First-principles data

Task: estimate the PBEsol on HSE06 geometries result for a Ga dangling bond (backed by three N) (charge +1; 1.0 Å into the GaN from the interface; nearest its centre are Ga at 0.0 Å, N at 1.9 Å and N at 1.9 Å) in a stack of (1-100) GaN capped with SiO2 (remark: atoms' shifts narrowly missed their lab check; one small model of the interface).
Answer: initial-state O 1s binding energy shift due to the defect, for a single atom 3.5 Å from the defect centre 0.63 eV

Task: estimate the PBEsol on HSE06 geometries result for interstitial H (charge -1; 2.9 Å into the amorphous Al2O3 from the interface at the Si face (0001) of 4H-SiC; nearest its centre are H at 0.0 Å, Al at 1.5 Å and Al at 1.9 Å) in a stack of Al2O3/4H-SiC(0001) (remark: atoms' shifts narrowly missed their lab check; one small model of the interface; includes a wider rearrangement of the stack).
Answer: initial-state O 1s binding energy shift due to the defect, for a single atom 2.7 Å from the defect centre -0.44 eV, initial-state Al 2p binding energy shift due to the defect, for a single atom 2.9 Å from the defect centre -1.45 eV, initial-state O 1s binding energy shift due to the defect, for a single atom 3.1 Å from the defect centre -0.03 eV, mean defect-induced chemical shift of the aluminum 2p binding energy (initial state, 2 atoms at 3.1 Å from the defect centre) -0.29 eV, initial-state O 1s binding energy shift due to the defect, for a single atom 3.3 Å from the defect centre -1.20 eV and initial-state O 1s binding energy shift due to the defect, for a single atom 3.5 Å from the defect centre -0.97 eV

Q: What does PBEsol on HSE06 geometries give for an O vacancy with added 2 Cl (charge 0; 0.4 Å into the amorphous InGaZnO4 from the interface; nearest its centre are Cl at 0.9 Å, Cl at 2.4 Å and Al at 2.5 Å) in a stack of bilayer of a-Al2O3 on top of a-InGaZnO4 (remark: atoms' shifts narrowly missed their lab check; one small model of the interface; includes a wider rearrangement of the stack)?
A: The initial-state O 1s binding energy shift due to the defect, for a single atom 3.3 Å from the defect centre is 0.00 eV, the initial-state Zn 2p binding energy shift due to the defect, for a single atom 3.3 Å from the defect centre is 0.18 eV, the initial-state O 1s binding energy shift due to the defect, for a single atom 3.4 Å from the defect centre is -0.53 eV, the defect-induced ΔE_B(O 1s) (initial state, one atom 3.5 Å from the defect center, lower of 2 distinct values there) is -0.14 eV, the initial-state ΔBE(O 1s) due to the defect (single atom, higher ΔBE of 2 site types 3.5 Å from defect center) is -0.08 eV and the initial-state O 1s binding energy shift due to the defect, for a single atom 3.8 Å from the defect centre is -0.16 eV.

Q: What does PBEsol on HSE06 geometries give for an O vacancy with added F (charge +1; 5.1 Å into the amorphous Al2O3 from the interface; nearest its centre are F at 0.0 Å, Al at 1.8 Å and Al at 2.0 Å) in a stack of bilayer of a-Al2O3 on top of a-In3GaZn2O8 (remark: atoms' shifts narrowly missed their lab check; one small model of the interface)?
A: The initial-state ΔBE(O 1s) due to the defect (single atom, higher ΔBE of 2 site types 2.6 Å from defect center) is 0.32 eV, the defect-induced initial-state O 1s binding-energy shift for one atom 2.7 Å from the defect center (3rd highest value among 3 site types at that distance) is 0.49 eV, the defect-induced O 1s BE shift without final-state effects (one atom 2.7 Å from the defect center, 2nd highest signed value of the 3 site types there) is 0.55 eV, the defect-induced ΔE_B(O 1s) (initial state, one atom 2.7 Å from the defect center, highest of 3 distinct values there) is 0.83 eV, the initial-state O 1s binding energy shift due to the defect, for a single atom 2.8 Å from the defect centre is 0.33 eV and the initial-state O 1s binding energy shift due to the defect, for a single atom 2.9 Å from the defect centre is 0.18 eV.

Q: What does PBEsol on HSE06 geometries give for an O vacancy with added H (charge +1; at the interface; nearest its centre are H at 0.0 Å, Si at 1.5 Å and Hf at 2.3 Å) in a stack of bilayer of a-HfO2 on top of a-SiO2 (remark: atoms' shifts narrowly missed their lab check; one small model of the interface)?
A: The initial-state ΔBE(O 1s) due to the defect (avg. of 2 atoms, lower ΔBE of 2 site types 3.6 Å from defect center) is 0.18 eV, the initial-state ΔBE(O 1s) due to the defect (single atom, higher ΔBE of 2 site types 3.6 Å from defect center) is 0.34 eV and the initial-state Hf 4f binding energy shift due to the defect, for a single atom 3.6 Å from the defect centre is 0.05 eV.

Task: estimate the PBEsol on HSE06 geometries result for an O vacancy with added 2 H (charge 0; 1.3 Å into the amorphous SiO2 from the interface at the Si face (0001) of 4H-SiC; nearest its centre are Si at 1.4 Å, H at 1.6 Å and O at 1.7 Å) in a stack of nitrided SiO2 on the polar faces of 4H-SiC (remark: atoms' shifts narrowly missed their lab check; one small model of the interface).
Answer: initial-state O 1s binding energy shift due to the defect, for a single atom 4.2 Å from the defect centre -0.01 eV, initial-state O 1s binding energy shift due to the defect, for a single atom 4.5 Å from the defect centre 0.04 eV, initial-state N 1s binding energy shift due to the defect, for a single atom 4.7 Å from the defect centre 0.03 eV, initial-state Si 2p binding energy shift due to the defect, for a single atom 5.4 Å from the defect centre 0.01 eV, initial-state O 1s binding energy shift due to the defect, for a single atom 5.4 Å from the defect centre 0.03 eV and initial-state O 1s binding energy shift due to the defect, for a single atom 5.6 Å from the defect centre 0.03 eV

Task: estimate the PBEsol on r2SCAN geometries result for an O vacancy (3.9 Å into the monoclinic HfO2(010) from the electrode's outer plane; nearest its centre are O at 2.0 Å, O at 2.2 Å and Hf at 2.2 Å) in a stack of monoclinic HfO2(010) between W(110) electrodes with 5.6 more O per nm² (remark: atoms' shifts narrowly missed their lab check; one small model of the interface; includes a wider rearrangement of the stack).
Answer: initial-state O 1s binding energy shift due to the defect, for a single atom 2.0 Å from the defect centre 0.08 eV, initial-state O 1s binding energy shift due to the defect, for a single atom 2.2 Å from the defect centre -0.31 eV, defect-induced ΔE_B(Hf 4f) (initial state, one atom 2.2 Å from the defect center, lower of 2 distinct values there) -0.08 eV, initial-state ΔBE(Hf 4f) due to the defect (single atom, higher ΔBE of 2 site types 2.2 Å from defect center) -0.01 eV, initial-state O 1s binding energy shift due to the defect, for a single atom 2.4 Å from the defect centre 0.03 eV and initial-state O 1s binding energy shift due to the defect, for a single atom 2.5 Å from the defect centre -1.14 eV